DFT results

Compound; Case; Functional; Remark; E_a(molecular desorption, 250 °C) in the Arrhenius rate law [eV]; log10 of the rate coefficient for molecular desorption in s⁻¹ at 150 °C; log10 of the rate coefficient for molecular desorption in s⁻¹ at 250 °C; log10 of the rate coefficient for molecular desorption in s⁻¹ at 350 °C; log10 of the rate coefficient for molecular desorption in s⁻¹ at 450 °C
β-Si3N4(0001) surface terminated with 6.0 OH nm⁻² and 6.0 NH nm⁻²; (2,4-dimethylpentadienyl)(ethylcyclopentadienyl)ruthenium adsorbed, 1.50 nm² cell; transition-state theory on ωB97M-V//r2SCAN+rVV10; "not checked against measurements; the slab has a lower form"; 0.98; 6.3; 8.6; 10.1; 11.1
bare TiN(100) surface; Hf(NO3)4 adsorbed, 1.16 nm² cell; transition-state theory on optB88-vdW//r2SCAN+rVV10; "not checked against measurements; a lower, reacted state exists; the adsorbed molecule has a nearly broken bond"; 5.13; -39.8; -28.0; -20.1; -14.5
methylated amorphous SiO2 (a model of SiOCH), with 2.8 Si-CH3 and 1.4 OH per nm²; RuO4 adsorbed, 1.45 nm² cell; transition-state theory on HSE06-D3(BJ)//r2SCAN+rVV10; "not checked against measurements; a lower, reacted state exists; one patch of a glass that a learned potential made; the slab may have a lower form"; 0.59; 8.4; 9.8; 10.6; 11.3
a-Al2O3 slab with 7.2 surface OH per nm²; BCl3 adsorbed, 1.11 nm² cell; transition-state theory on optB88-vdW//r2SCAN+rVV10; "not checked against measurements; includes a surface proton's move; one patch of a glass that a learned potential made; the slab has a lower form"; 1.57; -1.5; 2.1; 4.5; 6.2